r2SCAN+rVV10 gives HgCd3Se4 (space group P63mc) a ΔH$_f$ of -0.6 eV/atom.
r2SCAN+rVV10 predicts that Ag2Zr(PO4)2 (space group P-3) has a mean atomic volume of 14 A^3/atom.
DFT-LDA predicts that NbC$_8$ (space group P6/mmm, #191) has a density ρ of 3.92 g/cm³, an energy relative to the most stable decomposition products of 421 meV/atom and a total density of states (TDOS) at E$_F$ of 0.35 per eV per atom.
r2SCAN meta-GGA predicts that YRh(BO$_3$)$_2$ (space group R$\bar{3}$, #148) has a r2SCAN full-QHA average linear CTE at 300 K of 3.3 10⁻⁶/K and a fraction of the positive contribution to thermal expansion canceled by modes with negative Grüneisen parameters at 300 K (r2SCAN) of 12 %.
r2SCAN meta-GGA predicts that NaCuIn2Te4 (space group I-42m) has a mean atomic volume of 34 A^3/atom.
r2SCAN meta-GGA gives Nd$_2$BiO (space group P4/nmm, #129) an electron-phonon resistivity at 300 K of 47 micro-ohm cm.
r2SCAN+rVV10, with independent particles gives HgTiSe$_2$ (space group P$\bar{3}$m1, #164) a k (film, λ = 193 nm) of 1.45, a refractive index n of the film at 193 nm of 1.05 and a film thickness required to reach an optical density of 3 at 193 nm of 78 nm.
r2SCAN meta-GGA gives Li$_2$AuSn(210) (space group F$\bar{4}$3m, #216) a work function φ of 3.8 eV.